Computed values

monoclinic CuAlTe₂ [Pm, no. 6]
functional: LDA
remark: doubtful: it includes the strain energy of another functional's geometry
ΔH_f: -0.24 eV/atom

monoclinic NaIn₂Br₃ [C2/c, no. 15], C2 order with 56% unlike pairs
functional: r²SCAN
ΔH_f: -1.15 eV/atom

cubic MnCoPtAl [F4̄3m, no. 216]
functional: OFR2
remark: doubtful: it includes the strain energy of another functional's geometry
ΔH_f: -0.60 eV/atom

trigonal ordered Mg₀.₂₅Cd₀.₇₅S₀.₂₅Se₀.₇₅ [P3m1, no. 156]
functional: WC
remark: doubtful: it includes the strain energy of another functional's geometry
ΔH_f: -0.74 eV/atom

orthorhombic VSi₂C₃ [Cmc2₁, no. 36]
functional: r²SCAN
ΔH_f: -0.11 eV/atom

cubic Ru₃GaC [Pm3̄m, no. 221]
functional: HSE
ΔH_f: -0.06 eV/atom

trigonal RbRaF₆ [P3, no. 143]
functional: r²SCAN+SOC
ΔH_f: -2.20 eV/atom

Sn6Se5 [C2/m]
functional: r²SCAN
ΔH_f: -0.26 eV/atom

monoclinic ordered Sr₀.₅Ca₀.₅AgO₂ [C2/m, no. 12]
functional: SevenNet-0+D3(BJ) (machine-learned potential)
ΔH_f: -1.58 eV/atom

trigonal ordered LiVSe₁.₅S₀.₅ [P3m1, no. 156]
functional: r²SCAN
ΔH_f: -1.12 eV/atom

Mo4Mn5CrCo2 [C2/m]
functional: r²SCAN
remark: doubtful: a missing or small moment may come from starting with too little spin, or none
ΔH_f: 0.21 eV/atom

trigonal In₆Te₂Se₃S [P3m1, no. 156]
functional: rev-vdW-DF2
ΔH_f: -0.42 eV/atom

Ta2MoSe4Te2 [P3m1]
functional: LDA
remark: doubtful: it includes the strain energy of another functional's geometry
ΔH_f: -0.64 eV/atom

tetragonal Cs₂NiH₅ [P4/mmm, no. 123]
functional: r²SCAN
ΔH_f: -0.20 eV/atom

rhombohedral NdAgSeTe [R3̄m, no. 166]
functional: GGA-PBEsol
ΔH_f: -1.06 eV/atom

tetragonal CS₂ [P4₂/mnm, no. 136]
functional: r²SCAN+D3(BJ)
ΔH_f: 0.21 eV/atom